When an m-ZrO2 (010) slab in vacuum (P21/c, 6 cation layers) (1 O replaced by 2 Cl apiece on each surface per 27 Å² cell) is calculated with r2SCAN+rVV10 (remark: not checked against measurements), the surface stress along the cell's 5.13 Å edge (positive if tensile) is -3.43 N/m, the surface stress perpendicular to the cell's 5.13 Å edge (positive if tensile) is -2.37 N/m and the magnitude of the shear surface stress along the cell's 5.13 Å edge is 0.87 N/m.